DFT results

Crystal	Symmetry	Functional	Remark	Result	measured
HfZrN2S	Cm	MACE-MPA-0+D3(BJ) (machine-learned potential)	-	isotropic shear modulus μ (Hill approximation) 59.47 GPa; Young's modulus E in the Hill approximation 159.3 GPa; max. Γ phonon freq. (computed cell) 598.5 cm⁻¹; Poisson's ratio from the Hill-averaged bulk and shear moduli 0.340; speed of sound (longitudinal, polycrystalline) 5.570 km/s; shear sound speed (polycrystalline) 2.745 km/s	-
LaY5Ta2O14	C2/m	MACE-MPA-0 (machine-learned potential)	-	isotropic shear modulus μ (Hill approximation) 55.61 GPa; Young's modulus E in the Hill approximation 145.7 GPa; max. Γ phonon freq. (computed cell) 878.5 cm⁻¹; Poisson's ratio from the Hill-averaged bulk and shear moduli 0.310; speed of sound (longitudinal, polycrystalline) 5.616 km/s; shear sound speed (polycrystalline) 2.945 km/s	-
KRbTa2O6	C2/m	SevenNet-l3i5 (machine-learned potential)	-	isotropic shear modulus μ (Hill approximation) 26.53 GPa; Young's modulus E in the Hill approximation 70.07 GPa; max. Γ phonon freq. (computed cell) 851.1 cm⁻¹; formation energy referenced to the C2/m phases of RbTaO3 and KTaO3 -1.705 meV atom⁻¹; Poisson's ratio from the Hill-averaged bulk and shear moduli 0.321; speed of sound (longitudinal, polycrystalline) 4.175 km/s	-
BaSrZrMnO6	Pmmm	PET-OMat-S (machine-learned potential)	not the ground state	isotropic shear modulus μ (Hill approximation) 92.74 GPa; Young's modulus E in the Hill approximation 226.9 GPa; max. Γ phonon freq. (computed cell) 698.1 cm⁻¹	-
Cd4Hg2Se5S	P3m1	Stillinger-Weber (force field)	-	isotropic shear modulus μ (Hill approximation) 27.64 GPa; Young's modulus E in the Hill approximation 70.86 GPa; elastic constant C11 94.21 GPa; elastic constant C12 35.41 GPa; elastic constant C13 32.66 GPa; elastic constant C33 97.41 GPa	-
Fe3Ni2Au3	P2/m	PET-OMat-S (machine-learned potential)	-	isotropic shear modulus μ (Hill approximation) 49.59 GPa; Young's modulus E in the Hill approximation 133.3 GPa; max. Γ phonon freq. (computed cell) 246.1 cm⁻¹	-
Mg2SnSiN4	P21	PBEsol	-	isotropic shear modulus μ (Hill approximation) 77.81 GPa; Young's modulus E in the Hill approximation 198.5 GPa; max. Γ phonon freq. (computed cell) 855.5 cm⁻¹; Poisson's ratio from the Hill-averaged bulk and shear moduli 0.275; speed of sound (longitudinal, polycrystalline) 7.645 km/s; shear sound speed (polycrystalline) 4.256 km/s	-
Na4Fe2ZnCdAs4	I-42m	MACE-MPA-0 (machine-learned potential)	not the ground state	isotropic shear modulus μ (Hill approximation) 19.84 GPa; Young's modulus E in the Hill approximation 49.46 GPa; max. Γ phonon freq. (computed cell) 182.3 cm⁻¹; formation energy referenced to the P-4m2 phases of Na2FeZnAs2 and Na2FeCdAs2 -0.377 meV atom⁻¹	-
Co3Ag	Pmmn	EAM (force field)	-	isotropic shear modulus μ (Hill approximation) 44.46 GPa; Young's modulus E in the Hill approximation 122.0 GPa	-
BaAlBTiO6	R3	PBE	-	isotropic shear modulus μ (Hill approximation) 23.09 GPa; Young's modulus E in the Hill approximation 63.78 GPa; max. Γ phonon freq. (computed cell) 1086 cm⁻¹; Poisson's ratio from the Hill-averaged bulk and shear moduli 0.381; speed of sound (longitudinal, polycrystalline) 5.539 km/s; shear sound speed (polycrystalline) 2.427 km/s	-
zinc-blende GaSb	F-43m	PET-MAD-S 1.6 (machine-learned potential)	-	isotropic shear modulus μ (Hill approximation) 28.73 GPa; Young's modulus E in the Hill approximation 72.00 GPa; elastic constant C11 74.48 GPa; elastic constant C12 35.66 GPa; elastic constant C44 37.37 GPa; Poisson's ratio from the Hill-averaged bulk and shear moduli 0.253	shear modulus = 34 GPa (polycrystal, 298 K), Young's modulus = 76 GPa (sphalerite), C11 = 88.34 GPa (single crystal, 300 K), C12 = 40.26 GPa (zincblende, 298 K), C44 = 43.22 GPa (zinc blende, single crystal, 296 K, ultrasound), Poisson's ratio = 0.3 (sphalerite)
PrCoMnSi2	I-4m2	PET-OMat-S (machine-learned potential)	-	isotropic shear modulus μ (Hill approximation) 68.33 GPa; Young's modulus E in the Hill approximation 169.4 GPa; elastic constant C11 207.5 GPa; elastic constant C12 66.89 GPa; elastic constant C13 80.37 GPa; elastic constant C33 126.4 GPa	-